Computed values

Crystal	Symmetry	Case	Functional	Remark	Diffusion activation energy at constant vacancy concentration [eV]
Ni₂Al₃	P3̄m1, trigonal	vacancy-mediated migration of silver, on the Al sublattice, in a pair with one Al vacancy	PBEsol on r²SCAN geometries	the same calculation in r2SCAN missed its lab check; an upper bound	0.63
rhodium aluminide	Pm3̄m, cubic	vacancy-mediated migration of scandium, on the Al sublattice, in a pair with one Al vacancy	optB86b-vdW on r²SCAN geometries	the same calculation in r2SCAN missed its lab check	2.14
ZrC	Fm-3m	Zn migration by the vacancy mechanism, on Zr's site, paired with a vacancy of Zr	RPBE on r²SCAN geometries	the same calculation in r2SCAN missed its lab check; a lower path may be missing	1.10
dinickel silicide	Pnma, orthorhombic	vacancy-mediated migration of tungsten, Ni-site species + V_Ni pair, cell setting with b < a < c	r²SCAN	this method missed its lab check	1.66
OsAl	Pm3̄m, cubic	vacancy-mediated migration of antimony, on the Al sublattice, in a pair with one Al vacancy	r²SCAN	this method missed its lab check; an upper bound	3.76
hafnium nitride	Fm3̄m, cubic	vacancy-mediated migration of osmium, on the Hf sublattice, in a pair with one Hf vacancy	RPBE on r²SCAN geometries	the same calculation in r2SCAN missed its lab check	2.37